Calculated properties

Ti3Al (space group #194) by r²SCAN with the coupling to phonons → Sommerfeld constant γ from r2SCAN 5.58 mJ/(mol K²)
TiAsTe (space group #71) by r²SCAN with the coupling to phonons → Sommerfeld constant γ from r2SCAN 0.81 mJ/(mol K²)